At the r²SCAN level, Mg6Se5S (C2/m) (at 300 K) shows a lattice contribution to the thermal conductivity of 4.8 W/(m·K), a κ_lat without phonon-isotope scattering of 4.9 W/(m·K), a phonon thermal conductivity κ_ph in grains of size 100 nm of 2.9 W/(m·K), a lattice heat diffusivity of 2.5 mm²/s, a ρc_v of 1.94 MJ/(m³ K) and an anharmonic phonon linewidth as a percentage of phonon frequency (weighted by heat capacity) of 3.2.